Simulation summary

Compound, Symmetry, Functional, Remark, Average electron effective mass [m₀]
Al1 Na1 O4 Zr1, #82, r²SCAN, -, 0.61
Br6 Cs1 Ir1 K1 Rb1, #216, LAK, -, 0.66
Cd2 Pb2 S3 Te1, #160, r²SCAN, -, 0.66
Rb2SeBr4I2, C2/m, BEEF-vdW, doubtful, 0.45
Hg2 In3 Na3 Te8, #81, HSE06, -, 0.15
NaGeO6I, P312, MS0, -, 0.53
O4 Pb1 Zn3, #115, HSE06, -, 0.26
Ca2 S2 Te2 Th1, #65, HLE17, -, 2.88